Crystal  Space group  Theory  Formation energy [eV atom⁻¹]
Ru4RhNi  P3m1  r2SCAN+rVV10  0.07